rev-vdW-DF2 run on reaction HCOOH* → HCO* + OH* on Rh(111) precovered with 1.3 hfac per nm², 1.57 nm² cell, hfac: hexafluoroacetylacetonate (remark: this method missed its lab check on clean surfaces' barriers; the barrier may be too high, as the path starts above the reactants' lowest state; any barrier to entering the layer is left out) finished: transition-state energy relative to the gas-phase reactant = -0.31 eV
r²SCAN+rVV10 run on bare Mo(110) surface, band of the C-O stretch of O bonded to C and two Mo (the 3rd highest in wavenumber of 3 such; one mode per cell) at the reacting site after the step Ru(dmbd)(CO)3 → Ru(dmbd)(CO)2* + CO* (dmbd = 2,3-dimethylbutadiene), cell area 1.1 nm² (remark: the product may have lower forms) finished: mean internuclear distance r of the bonds taking part in the stretch = 1.338 Å, Cartesian interatomic force constant along the bond = 26.6 eV/Å²